Computed values

DD-r2SCAN predicts that F on O's site next to In on Hf's site in monoclinic HfO2 in P21/c (in its lowest form at each charge) (remark: not checked against measurements) has a relaxation volume of the defect with charge 0 of 2.8 Å3, a biaxial strain coefficient of the formation energy, (001) plane, tensile strain positive, charge state q = 0 of -45 meV/% and a strain coefficient of the formation energy for uniaxial stress along [100], tension positive, charge state q = 0 of -22 meV/%.

RPBE//r2SCAN+rVV10 gives the etch step (*O)3Si(OCH3) + HCl(g) → (*O)3SiCl + CH3OH(g) (HCl replacing OCH3) on (101) α-cristobalite SiO$_{2}$ bearing 4.9 OCH$_{3}$ groups per nm² (supercell cross-section 1.63 nm²) (remark: not checked against measurements) an adsorption energy ΔE$_{ads}$ of the unreacted species (more negative = more strongly bound) of 0.07 eV, a reaction energy from separated reactants to separated products of 0.17 eV, a reaction energy from separated reactants to separated products at the most favorable site found of 0.02 eV, a relative energy of the adsorbed product state (separated reactants = 0) of 0.30 eV and a desorption energy E$_{des}$ of the volatile product of -0.13 eV.